Computed values

Within PET-OMat-S (machine-learned potential), a (010) slab of IrNi₅ [Cm, No. 8] (6.4 Å slab) is found to have a specific surface energy of 2.39 J/m².
A (101) slab of CuInSn [P4₂/mmc, No. 131] (14.6 Å slab) was studied in PBEsol, where its specific surface energy equals 0.69 J/m².
Within vdW-DF-cx, a (101) slab of Y₃Rh₂Sn [P4/mmm, No. 123] (9.7 Å slab) (remark: doubtful: it includes the strain energy of another functional's geometry) is found to have a specific surface energy of 1.60 J/m².
Within MACE-MPA-0 (machine-learned potential), a (010) slab of Sc₅ZrN₆ [C2/m, No. 12] (4.8 Å slab) is found to have a specific surface energy of 2.68 J/m².
A (112̄0) slab of Zr₆InC [R3̄, No. 148] (4.3 Å slab) was studied in PET-OMAD-S (machine-learned potential), where its specific surface energy equals 1.59 J/m².
Within r2SCAN, a (101̄0) slab of LaAuS₂ [R3̄m, No. 166] (7.7 Å slab) is found to have a specific surface energy of 0.66 J/m².
Within HISS, a (010) slab of CoAl₂Si₂ [C2/m, No. 12] (7.3 Å slab) (remark: doubtful: it includes the strain energy of another functional's geometry) is found to have a specific surface energy of 1.51 J/m².
A (100) slab of Hf₃AuGa₃ [C2/m, No. 12] (9.6 Å slab) was studied in SCAN+rVV10 (remark: doubtful: it includes the strain energy of another functional's geometry), where its specific surface energy equals 2.07 J/m².
A (010) slab of Sc₂HfNiCu₂Al₃ [Amm2, No. 38] (17.9 Å slab) was studied in r2SCAN, where its specific surface energy equals 1.87 J/m².
A (101̄0) slab of K₂NaBi [P6₃/mmc, No. 194] (14.8 Å slab) was studied in r2SCAN+SOC (remark: doubtful: it includes the strain energy of another functional's geometry), where its specific surface energy equals 0.47 J/m².
Within N12, the (10-11) surface of Ta6Co7 [R-3m] (12.3 Å film) (remark: doubtful: it includes the strain energy of another functional's geometry) is found to have a specific surface energy of 3.29 J/m².
A (010) slab of SrMgZn₂F₈ [Cmmm, No. 65] (3.5 Å slab) was studied in vdW-DF3-opt1 (remark: doubtful: it includes the strain energy of another functional's geometry), where its specific surface energy equals 0.74 J/m².
A (001) slab of rock-salt yttrium monosulfide [Fm3̄m, No. 225] (16.4 Å slab) was studied in r2SCAN+SOC (remark: doubtful: it includes the strain energy of another functional's geometry), where its specific surface energy equals 0.68 J/m².
Within PBEsol, a (110) slab of Ni₂Ge₃O₈ [C2/m, No. 12] (9.8 Å slab) is found to have a specific surface energy of 1.22 J/m².
Within rMS-RPBEl, a (010) slab of VWAsP [Pmn2₁, No. 31] (11.4 Å slab) (remark: doubtful: it includes the strain energy of another functional's geometry) is found to have a specific surface energy of 2.01 J/m².
Within PBEsol, a (101) slab of Ba₃Sr₄ [I4/mmm, No. 139] (4.7 Å slab) is found to have a specific surface energy of 0.41 J/m².
A (010) slab of CrRh₅ [Cmmm, No. 65] (5.6 Å slab) was studied in r2SCAN+rVV10 (remark: doubtful: it includes the strain energy of another functional's geometry), where its specific surface energy equals 2.80 J/m².
The (100) surface of CoGe [Pnma] (5.4 Å film) was studied in SevenNet-l3i5 (machine-learned potential), where its specific surface energy equals 1.83 J/m².
A (112̄0) slab of BeCdZnTe₃ [P3m1, No. 156] (4.3 Å slab) was studied in r2SCAN, where its specific surface energy equals 0.20 J/m².
Within HSE06, a (0001) slab of BiAs₃ [R3̄m, No. 166] (3.7 Å slab) (remark: doubtful: it includes the strain energy of another functional's geometry) is found to have a specific surface energy of 0.10 J/m².
Within r2SCAN, a (112̄0) slab of ordered MgSe₀.₅Te₀.₅ [R3m, No. 160] (6.6 Å slab) is found to have a specific surface energy of 0.44 J/m².
A (112̄0) slab of Y₄Ag₂InGa [R3̄m, No. 166] (5.1 Å slab) was studied in HSE06 (remark: doubtful: it includes the strain energy of another functional's geometry), where its specific surface energy equals 1.11 J/m².
Within vdW-DF2, a (112̄0) slab of Mg₂Cd₂S₃Te [P3m1, No. 156] (6.3 Å slab) (remark: doubtful: it includes the strain energy of another functional's geometry) is found to have a specific surface energy of 0.39 J/m².
Within SevenNet-0 (machine-learned potential), a (001) slab of VPtB [Cmcm, No. 63] (7.3 Å slab) is found to have a specific surface energy of 2.47 J/m².